First-principles data

formula	symmetry	method	refr. index	optical anisotropy Δn
titanium vanadium oxide TiV2O6	Amm2, orthorhombic	HSEsol, of the electrons alone, at long wavelengths	2.608	0.104